DFT results

formula, space group, case, theory, remark, result
Al2B2N3As, "Cm, monoclinic", "(010) face, 4.0-Å-thick slab", r2SCAN, doubtful: a label or description may not fit the structure that was computed, conduction band minimum below the vacuum level 3.39 eV
Pt5Ir4, "I4/mmm, tetragonal", "(100) face, 8.2-Å-thick slab", PBEsol, -, surface energy per unit area 2.54 J m-2
ordered Hf0.6Zr0.4S1.2Se0.8, "Cm, monoclinic", -, vdW-DF-C09, doubtful, electron effective mass m* 0.57 m_0
ordered In0.2Al0.8Sb, "I-4m2, tetragonal", "(100) face, 4.4-Å-thick slab", HISS+SOC, -, ionisation energy 5.53 eV